At the LAK on r2SCAN geometries level, a Zn atom (bonded to 3 O and 1 H; to 4 O without the defect; 1.97 Å from the defect) at an O vacancy holding one H (charge -1; as H on metal; the missing O was bonded to 1 In, 1 Ga and 2 Zn; nearest metals Ga at 1.9 Å, In at 2.2 Å, Zn at 2.2 Å, Zn at 2.7 Å and Zn at 3.6 Å) in InGaZnO4 quenched into the amorphous state at 270 K ps⁻¹ (remark: such values missed their lab check; a learned potential made the glass; it may ionize in a larger cell; metals trap two of the electrons, and in HSE06 such forms are almost never as stable as charge +1) shows a zinc-67 quadrupolar coupling C_Q of -34.7 MHz.